rhombohedral ordered Pt2Sn0.5Si0.5 in R-3m, #166 by r²SCAN → volume-specific absorption cross-section σ_abs/V of a small sphere in H₂O (400–700 nm) 15 μm²/μm³, volume-specific absorption cross-section σ_abs/V of a small sphere in H₂O (700–1350 nm) 4.4 μm²/μm³
tetragonal Al8Rh in I4/mmm, #139 by r²SCAN → bulk resistivity times mean free path along the axis where the product is largest 9.47 ×10⁻¹⁶ Ω m²
orthorhombic LaNi2Sn4Sr in Amm2, #38 by r²SCAN → reflectivity for light of wavelength 450 nm 44 %, reflectivity for light of wavelength 550 nm 44 %, reflectivity for light of wavelength 633 nm 46 %, reflectivity for light of wavelength 650 nm 46 %
Ba2SnTe4 in P21/c by r2SCAN+rVV10 → Ba 5p PDOS per atom integrated over occupied states 6.0, band center ε_5p − E_VBM of occupied Ba states -13.35 eV, Sn 5s PDOS per atom integrated over occupied states 1.4, band center ε_5s − E_VBM of occupied Sn states -7.87 eV, Sn 5p PDOS per atom integrated over occupied states 2.3, Te 5s PDOS per atom integrated over occupied states 1.8
orthorhombic FeIr3 in Cmmm, #65 by r²SCAN → slope of ln(magnetic moment) vs. ln(volume) 0.63, bulk modulus 310 GPa
hexagonal AsRhY in P-62m, #189 by r²SCAN → ΔE_f -1.23 eV per atom
tetragonal Au6CrIn in P4/mmm, #123 by r²SCAN → 11 component of the elastic stiffness tensor in Voigt notation 154 GPa, 12 component of the elastic stiffness tensor in Voigt notation 117 GPa, 13 component of the elastic stiffness tensor in Voigt notation 121 GPa, 33 component of the elastic stiffness tensor in Voigt notation 152 GPa, 44 component of the elastic stiffness tensor in Voigt notation 31.9 GPa, 66 component of the elastic stiffness tensor in Voigt notation 19.3 GPa
trigonal FeO8RbTc2 in P-3m1, #164 by r2SCAN+U → V/N 17.6 Å³/atom
cubic Co23Zr6 in Fm-3m, #225 by r²SCAN → volume-specific absorption cross-section σ_abs/V of a small sphere in H₂O (400–700 nm) 11 μm²/μm³, volume-specific absorption cross-section σ_abs/V of a small sphere in H₂O (700–1350 nm) 3.6 μm²/μm³
monoclinic InO6SnSr2 in P2_1/c, #14 by r²SCAN → density of states at the Fermi level 0.67 per eV per atom
Sr3Pt2Ga4 in C2/m by r²SCAN → bulk resistivity times mean free path along the axis where the product is largest 23.9 ×10⁻¹⁶ Ω m²
monoclinic AgS5Sb3 in C2/m, #12 by r2SCAN + SOC → SOC-induced valence-band spin splitting 0.00 meV, valence-band spin-splitting coefficient α 0.00 eV Å, conduction-band spin splitting Δ_c 0.00 meV, k-linear conduction-band spin-splitting coefficient 0.00 eV Å
MoMnIrGe in F-43m by r²SCAN → volume-specific absorption cross-section σ_abs/V of a small sphere in H₂O (400–700 nm) 7.5 μm²/μm³, volume-specific absorption cross-section σ_abs/V of a small sphere in H₂O (700–1350 nm) 2.5 μm²/μm³
tetragonal CdF6Ni2 in P4_2/mnm, #136 by r2SCAN+U → hole eff. mass (ab plane) 7.3 mₑ, hole mass parallel to the c-axis 2.8 mₑ
tetragonal CaScZn2 in P4/mmm, #123 by r²SCAN → reflectivity for light of wavelength 450 nm 48 %, reflectivity for light of wavelength 550 nm 48 %, reflectivity for light of wavelength 633 nm 49 %, reflectivity for light of wavelength 650 nm 51 %
orthorhombic AlInOY4 in Cmcm, #63 by r²SCAN → plasma energy ħω_p 1.40 eV, root-mean-square Fermi velocity 3.00 ×10⁵ m/s, ρ_0 × λ 81.4 ×10⁻¹⁶ Ω m², lowest plasma frequency ω_p 1.27 eV, maximum plasma frequency 1.59 eV, ρλ product along the best axis 67.5 ×10⁻¹⁶ Ω m²
rhombohedral Mn3SiW2 in R-3m, #166 by r²SCAN → slope of ln(magnetic moment) vs. ln(volume) 1.99, bulk modulus 251 GPa
orthorhombic LaO3Rh in Cmcm, #63 by r²SCAN → energy offset between the first and second valence bands 0.52 eV
orthorhombic CuGdZn2 in Cmcm, #63 by r²SCAN → ΔE_f -0.32 eV per atom
monoclinic Ga2La8Ru in C2/m, #12 by r²SCAN → avg. Bader charge (La) 0.70 e, avg. Bader charge (Ru) -2.12 e, avg. Bader charge (Ga) -1.75 e
monoclinic Te3YZr in C2/m, #12 by r2SCAN+rVV10 → Y 4d PDOS per atom integrated over occupied states 2.1, Zr 4d PDOS per atom integrated over occupied states 3.0, occupied Zr 4d band centre relative to E_F -3.12 eV, Te 5s PDOS per atom integrated over occupied states 1.7, occupied Te 5s band centre relative to E_F -11.80 eV, Te 5p PDOS per atom integrated over occupied states 4.5
orthorhombic CuEuNdS3 in Pnma, #62 by r²SCAN → bulk modulus K 72 GPa
rhombohedral NiZn16Zr2 in R3m, #160 by r²SCAN → ε_2 at 0.5 eV excluding the intraband (Drude) term 81, ε_2 at 0.75 eV excluding the intraband (Drude) term 57, ε_2 at 1 eV excluding the intraband (Drude) term 35, ε_2 at 1.25 eV excluding the intraband (Drude) term 26, ε_2 at 1.5 eV excluding the intraband (Drude) term 24, ε_2 at 2 eV excluding the intraband (Drude) term 21
orthorhombic Ca2Ga4Pt5 in Fmmm, #69 by r²SCAN → volume-specific absorption cross-section σ_abs/V of a small sphere in H₂O (400–700 nm) 21 μm²/μm³, volume-specific absorption cross-section σ_abs/V of a small sphere in H₂O (700–1350 nm) 4.4 μm²/μm³